Calculated properties

compound  symmetry  case  method  remark  result
regular C-C bond with added 2 H near the interface of SiO2 on the polar faces of 4H-SiC (model 4)  -  1.1 Å into the 4H-SiC from interface 1, the Si face, (0001), of 4H-SiC against SiO2  HSE06  one site in one model; the defect moves or rebonds away from this site  net spin moment (charge state +2) 0.00 μB
freestanding anatase-phase (I41/amd) TiO₂ nanosheet with (100) faces and 3 cation layers  -  bare  one-shot HSE06 on r2SCAN+rVV10 orbitals and geometries  not checked against measurements; it may have no barrier to the lower form; one-shot gaps come out too wide in this compound; only metastable; the k-mesh can miss a band edge  electron affinity (mean of both faces) 3.73 eV; theoretical band gap (counting any surface states) 4.24 eV
the reaction Co(Cp)* + H* → Co* + CpH* on Co(0001)  -  -  rev-vdW-DF2  this method puts whole depositions too far uphill  reaction energy (each species adsorbed separately) 0.70 eV
t-phase HfO₂ (space group P42/nmc) with 12.5 cation% Ce  -  stress-free, one quasi-random Hf28Ce4O64 cell  HSE06 on r2SCAN+rVV10 geometries  not checked against measurements; the tetragonal cell is distorted, and is tetragonal only on average  theoretical band gap (counting any defect levels) 3.81 eV
BaIrIn₄  Pmma  r2SCAN structure, axes b < c < a  PBEsol + Boltzmann transport with a constant mean free path  the same calculation in r2SCAN missed its lab check  apparent carrier density from the size of the mean Hall coefficient at 295 K 0.545 ×10²² cm⁻³; Hall mobility at 295 K per nm of mean free path 4.14 cm²/(V s)
gaseous O2  -  name: oxygen  PBE0-D3(BJ)//ωB97X-D3(BJ)  -  adiabatic ionization energy 12.39 eV
tetragonal HfO₂ (P42/nmc) doped with nitrogen on 6.25% of the anion sites, charge-balanced by oxygen vacancies on 3.12% of the O sites  -  stress-free, Hf32O58N4 cell  LDA  not checked against measurements; the tetragonal cell is distorted, and is tetragonal only on average  theoretical band gap (counting any defect levels) 3.69 eV
free-standing HfO₂ slab (parent phase: monoclinic P21/c, orientation: (-111), cation layers: 6)  -  bare, doped with 1 Ba for Hf and 1 O vacancy per 44 Å² cell, dopants in the second cation layer  r2SCAN+rVV10  not checked against measurements  mean effective coordination number of Ba 9.5; mean bond length of Ba 2.731 Å; mean Bader charge of Ba 1.55 e; shortest distance from Ba to O vacancy 4.03 Å; mean change in the bond vectors far from the dopants 0.03 Å
amorphous InGaZnO₄ with a low mass density of 5.24 g cm⁻³  -  In atom (bonded to 4 O; 3.03 Å from the defect) at an O vacancy holding two H (charge +2; as one H on metal and a hydroxyl; the missing O was bonded to 1 In, 1 Ga and 1 Zn; nearest metals Ga at 1.6 Å, Zn at 2.0 Å, Zn at 3.0 Å, In at 3.0 Å and In at 3.6 Å)  LAK on r2SCAN geometries  such values missed their lab check, which had only other elements; a learned potential made the glass  quadrupole coupling C_Q of ¹¹⁵In 457 MHz
dissociative electron ionisation of an isolated B(OH)₃ molecule into B(OH)₂⁺, neutral OH and 2 outgoing electrons  -  -  CCSD(T)//ωB97X-D3(BJ)  not checked against measurements  thermochemical threshold energy at 0 K 13.11 eV
dissociative electron attachment to gas-phase TeHBr yielding TeBr⁻ + H  -  -  ωB97M-V//ωB97X-D3(BJ)  not checked against measurements  thermochemical threshold energy at 0 K 0.20 eV
gas-phase dissociation GaMe2(SiH3) → GaMe2 + SiH3  -  -  B2GP-PLYP-D3(BJ)//ωB97X-D3(BJ)  not checked against measurements  bond dissociation energy at 0 K 2.94 eV
extra Zn atom in fluorosilicate glass (SiOF) with 7% F  -  Fermi level at mid-gap  DD-PBE0 on r2SCAN geometries  not checked against measurements; the glass is a bond-switching model; no lower charge was tried  most stable charge state 0.00 e
indium(III) nitride (InN)  -  Pᵢ defect, with the pure elements as reservoirs  rev-vdW-DF2 with HSE06 band edges  an unsure finite-size correction; a lower state may be missing; the guest may have taken a host atom's site; not checked against measurements  formation energy with Fermi level in mid gap -0.04 eV; most stable charge with Fermi level in mid gap 5 e
amorphous Ga₂O₃ (a-Ga₂O₃)  -  O atom (bonded to 3 Ga; 2.38 Å from the defect) at an O vacancy holding two H (charge 0; as two H on metals; the missing O was bonded to 3 Ga; nearest metals Ga at 1.8 Å, Ga at 1.8 Å, Ga at 2.5 Å, Ga at 3.1 Å and Ga at 3.5 Å)  r²SCAN  not checked against measurements; a learned potential made the glass; with the core hole its sign may differ  initial-state O 1s binding-energy shift (relative to its element's mean in the defect-free film) 0.08 eV; initial-state O 1s binding-energy shift (relative to the same atom without the defect) 0.20 eV
gaseous InMe2(dmp)  -  name: (3-dimethylaminopropyl)dimethylindium (DADI)  ωB97M-V//ωB97X-D3(BJ)  not checked against measurements; the ion is at best metastable; a dipole-bound anion wouldn't show in this basis  adiabatic electron affinity (the anion is rearranged) -0.41 eV
dissociative electron ionisation of an isolated AlCl(NH₃) molecule into AlCl⁺, neutral NH₃ and 2 outgoing electrons  -  -  B2GP-PLYP-D3(BJ)//ωB97X-D3(BJ)  not checked against measurements  thermochemical threshold energy at 0 K 9.56 eV
gaseous TiCl3(NHtBu)  -  name: (tert-butylamido)trichlorotitanium  binary-encounter-Bethe (BEB) theory on Hartree-Fock orbitals with an ωB97M-V threshold  not checked against measurements; Hartree-Fock's electronic state may differ from DFT's  electron-impact ionization rate coefficient (Maxwellian electrons, kT = 2 eV) 3.2e-16 m³/s; electron-impact ionization rate coefficient (Maxwellian electrons, kT = 3 eV) 3.3e-15 m³/s; electron-impact ionization rate coefficient (Maxwellian electrons, kT = 5 eV) 2.6e-14 m³/s; electron-impact ionization rate coefficient (Maxwellian electrons, kT = 10 eV) 1.5e-13 m³/s
trimolybdenum silicide (Mo₃Si)  Pm-3n  O trapped at a vacancy of Si, O next to 4 Mo, one Mo atom moved from its own site to a site of Si, including the vacancy's formation, O taken from O2 gas, removed Si referred to the pure element  PBEsol on rescaled r2SCAN geometries  not checked against measurements  solution energy (without zero-point energy) 2.23 eV; solution energy (with zero-point energy from r2SCAN) 2.27 eV
CHC* dissociation into CH* and C* on W(110)  -  -  r2SCAN+rVV10//rev-vdW-DF2  not checked against measurements  reaction energy (each species adsorbed separately) -0.22 eV
unimolecular decomposition of PBr₃(g) to PBr₂(g) and Br(g)  -  -  r2SCAN-D4//ωB97X-D3(BJ)  not checked against measurements  bond dissociation energy at 0 K 2.57 eV
a-HfO₂ on a-Al₂O₃  -  Hf atom (bonded to 5 O at 2.01 to 2.26 Å; 2.0 Å from the defect's centre; 2.1 Å into the amorphous HfO2 from the interface) at an O vacancy (charge +1; spin moment 1 μB; 3.1 Å into the amorphous HfO2 from the interface) in a stack  HSE06 ΔSCF  atoms' shifts narrowly missed their lab check; one small model of the interface; the mean of any spin-split line; the frozen core made Hf's shifts 21% too large in test molecules  core-level Hf 4f binding-energy shift (relative to the same atom without the defect) 0.16 eV
Si0.5Ge0.5(100)-(2×1), with one H on each dimer atom  -  etch step (*Si)Si(OH)3 + H2O(g) + H2O(g) → *SiH + H2O(g) + Si(OH)4(g) (H2O breaking the last Si-Si back bond, with a second H2O as the proton's relay; once the site has reacted with 2 H2O), at the Si that starts bonded to O at 1.63, O at 1.64, O at 1.65 and Si at 2.36 Å, whose 2.36 Å bond breaks, 1.22 nm² cell  HSE06-D3(BJ)//r2SCAN+rVV10  its k-points omit Γ, so the gap may be too wide; one random arrangement of the alloy  theoretical gap of the thin slab with its surface states (before the step) 2.19 eV; highest occupied level of the slab (before the step, relative to vacuum) -5.43 eV; lowest unoccupied level of the slab (before the step, relative to vacuum) -3.24 eV
Pd(110) substrate with a pseudomorphic Rh coating  -  -  RPBE  the same calculation in r2SCAN+rVV10 missed its lab check on wetting; the slab's magnetism may be an artefact  energy per atom to add monolayer 2 from the unstrained bulk metal 0.08 eV; energy per atom to bury the first monolayer under the substrate's top layer -0.29 eV
O(2×2)/Ru(0001) surface with hcp-site O at 1/4 ML coverage  -  C atom (in C6H14NSi; bonded to 3 H and C; one of 4 alike) of reacted SiH3(NiPr2) (split into C6H14NSi (on O and Ru) and 3 × H (on Ru)), coverage 0.99 per nm²  r2SCAN ΔSCF on r2SCAN+rVV10 geometries  its lab check passed, but had no case like this; other products may be lower; the hole is probably overscreened in this small cell  core-level C 1s binding energy (from the Fermi level, calibrated to one measured line) 284.46 eV
low quartz (silicon dioxide)  -  (Al_Si–Al_Si) defect complex, charge -1, spin 1/2, about C1 symmetry, nucleus: Al with 4 O at 1.70 to 1.82 Å, part of the defect, 1.82 Å from the atom with the most spin  r2SCAN on HSE06 geometries  -  quadrupole coupling eQVzz/h of ²⁷Al 10.1 MHz; net spin on the atom (in its Voronoi cell) -0.008 electrons
amorphous Si₃N₄ surface with 4.3 NH₂ nm⁻² and 4.3 NH nm⁻²  -  tetrakis(ethylmethylamido)hafnium adsorbed on a full inhibitor layer of acetic acid (bound by AcOH + NH2* → C2H3O2* + NH3; 4.3 per nm²), 1.16 nm² cell, gas at 10 Pa  transition-state theory on rev-vdW-DF2//r2SCAN+rVV10  not checked against measurements; crowded by its periodic images; one patch of a glass that a learned potential made; the slab has a lower form; with estimated vibrations  log10 of the equilibrium fractional coverage by the intact molecule, ignoring reactions (250 °C) -9.3
amorphous Al₂O₃ surface with an OH density of 7.2 nm⁻²  -  WCl5 adsorbed on a full inhibitor layer of acetic acid (bound by AcOH + OH* → C2H3O2* + H2O; 5.4 per nm²), less one molecule per cell,, 1.11 nm² cell  HSE06-D3(BJ)//r2SCAN+rVV10  not checked against measurements; one patch of a glass that a learned potential made; the reference layer relaxed to a lower form; the slab has a lower form  molecular adsorption energy (negative if bound) -1.74 eV
aqueous cleavage of the Si-O bond of Si(CH3)-O at a corner of the cage Si4O6, whose other corners bear H (a cluster model of a low-k organosilicate) by HF  -  3 further explicit waters, etchant at 1 mol/L, associative path  PBE0-D3(BJ)/SMD//B3LYP-D4  this method missed its lab check  Gibbs energy of the reactant complex relative to the separated reactants (25 °C) 31.1 kJ/mol; Gibbs energy of the first transition state relative to the separated reactants (Si-F forms and H transfer, 25 °C) 60.5 kJ/mol; Gibbs energy of the intermediate relative to the separated reactants (adduct, 25 °C) 56.5 kJ/mol; Gibbs energy of the product complex relative to the separated reactants (25 °C) -49.0 kJ/mol
N on O's site in amorphous In-Ga-Zn oxide (In:Ga:Zn = 2:2:1)  -  at an O site originally bonded to In at 2.04 Å, In at 2.06 Å, In at 2.07 Å, Fermi level at the conduction band minimum, against ½N2 and ½O2  HSE06  a learned potential made the glass; not checked against measurements, and a related check on crystals missed; one site in one model  formation energy (charge +1) 5.90 eV; formation energy (charge -1) 3.75 eV
gaseous ZrClI⁻  -  doublet, anion of: chloroiodozirconium  ωB97X-D3(BJ)  a ground state's spin is unsure  Zr-Cl distance 2.405 Å; Zr-I distance 2.750 Å; Cl-Zr-I angle 179 degrees
gas-phase dissociative electron attachment e⁻ + C4F10 → n-C3F7 + CF3⁻  -  parent molecule: decafluorobutane  B2GP-PLYP-D3(BJ)//ωB97X-D3(BJ)  not checked against measurements  thermochemical threshold energy at 0 K 2.06 eV